First-principles data

DFT (r2SCAN) predicts that the lanthanum silver silicide La₃Ag₂Si₄ in C2/m has an average volume of lanthanum atoms by Bader partitioning of 22.8 Å^3, an average volume of silver atoms by Bader partitioning of 22.9 Å^3 and an average volume of silicon atoms by Bader partitioning of 23.3 Å^3. DFT (r2SCAN) gives Sc₄ZnC₂Bi in P6̄m2 an average volume of scandium atoms by Bader partitioning of 11.1 Å^3, an average volume of zinc atoms by Bader partitioning of 28.4 Å^3, an average volume of carbon atoms by Bader partitioning of 18.6 Å^3 and an average volume of bismuth atoms by Bader partitioning of 33.4 Å^3. DFT (r2SCAN) predicts that Pt9InAl2 in P4/mmm has an average volume of platinum atoms by Bader partitioning of 17.7 Å^3, an average volume of indium atoms by Bader partitioning of 12.8 Å^3 and an average volume of aluminum atoms by Bader partitioning of 5.1 Å^3. DFT (r2SCAN) predicts that Mn2Pd4GaSb in R-3m has an average volume of manganese atoms by Bader partitioning of 11.2 Å^3, an average volume of palladium atoms by Bader partitioning of 17.7 Å^3, an average volume of gallium atoms by Bader partitioning of 12.8 Å^3 and an average volume of antimony atoms by Bader partitioning of 19.4 Å^3. DFT (r2SCAN) gives the hafnium copper germanide HfCuGe in P6₃/mmc an average volume of hafnium atoms by Bader partitioning of 14.2 Å^3, an average volume of copper atoms by Bader partitioning of 14.1 Å^3 and an average volume of germanium atoms by Bader partitioning of 19.2 Å^3. r2SCAN+rVV10 predicts that K3Ac3PuSe8 in R-3m has an average volume of potassium atoms by Bader partitioning of 22.4 Å^3, an average volume of actinium atoms by Bader partitioning of 26.3 Å^3, an average volume of plutonium atoms by Bader partitioning of 20.4 Å^3 and an average volume of selenium atoms by Bader partitioning of 42.8 Å^3. DFT (r2SCAN) predicts that the calcium silver fluoride CaAgF₆ in P1̄ has an average volume of silver atoms by Bader partitioning of 11.1 Å^3, an average volume of calcium atoms by Bader partitioning of 11.9 Å^3 and an average volume of fluorine atoms by Bader partitioning of 14.6 Å^3. DFT (r2SCAN) predicts that the hafnium iridium gallium boride Hf₂Ir₅GaB₂ in P4/mbm has an average volume of hafnium atoms by Bader partitioning of 11.6 Å^3, an average volume of iridium atoms by Bader partitioning of 17.7 Å^3, an average volume of gallium atoms by Bader partitioning of 10.9 Å^3 and an average volume of boron atoms by Bader partitioning of 6.9 Å^3.